Computed values

compound  symmetry  theory  volumetric mass density [g/cm^3]  energy relative to competing phases [meV per atom]  energy of cohesion [eV per atom]  density of states at the Fermi level [per eV per atom]
Mg3Ag  Fm-3m  r²SCAN  3.83  45  2.08  0.25